KAgBiCl6 (space group No. 5) by DFT-HSE06 -> computed least direct gap 1.53 eV, computed band gap with spin-orbit coupling 1.48 eV
SnN2F2 (space group No. 8) by r²SCAN+rVV10 -> bulk modulus 12 GPa
Ag2BeSnTe4 (space group No. 121) by r²SCAN+rVV10 -> sunlight absorbed by an opaque piece 71 %, daylight through a 10 nm film 58 %, width of hyperbolic range 0.00 eV, mean interband ε2 from 800 to 2500 nm 3.9
Mg2Ni3Si2 (space group No. 51) by DFT-r2SCAN -> permittivity at 633 nm (ε1) -7.1, permittivity at 633 nm (ε2) 19
La2Ru3RhSi4 (space group No. 115) by DFT-r2SCAN -> absorption of a small sphere in water (400 to 700 nm) 17 μm²/μm³, absorption of a small sphere in water (700 to 1350 nm) 7.4 μm²/μm³
Sc3Pd4Sn (space group No. 123) by DFT-r2SCAN -> volume 17.8 Å³/atom
La2PdPt3Ga2 (space group No. 156) by DFT-r2SCAN -> field gradient Vzz (Pd) 6.49 ×10²¹ V/m², field gradient's asymmetry (Pd) 0.00, quadrupole coupling size (Pd) 104 MHz, highest NQR line (Pd) 31.1 MHz
AcSeS (space group P21/c) by r²SCAN+rVV10 -> electron density of states mass 0.39 m_e, effective density of conduction states at 300 K 6.2e+18 per cm³, distance to the next conduction band 0.91 eV, hole mass 0.24 m_e, hole density of states mass 1.6 m_e, effective density of valence states at 300 K 5.3e+19 per cm³